First-principles data

| Formula | Symmetry | Functional | Remark | Energy of formation [eV per atom] |
|---|---|---|---|---|
| WFeIr2 | P4/mmm | GGA-PBEsol | - | -0.23 |
| RhRu$_7$ | No. 225 | DFT-LDA | - | 0.10 |
| KHg$_2$F$_5$ | No. 71 | r²SCAN | - | -1.95 |
| Ti$_4$CdAu | No. 59 | HSE | doubtful: it relaxed to a cell whose proportions differ from the given one's by over 8% | -0.19 |
| CaBi$_3$Fe$_3$TiO$_{12}$ | No. 146 | r²SCAN | - | -1.93 |
| WPt$_4$ | No. 87 | SevenNet-l3i5 (machine-learned potential) | - | -0.31 |
| Ga$_3$Al$_2$N$_2$As$_3$ | No. 8 | HSE | doubtful: it includes the strain energy of another functional's geometry | -0.45 |
| Mo$_5$Fe$_3$ | No. 65 | MACE-MPA-0 (machine-learned potential) | - | 0.17 |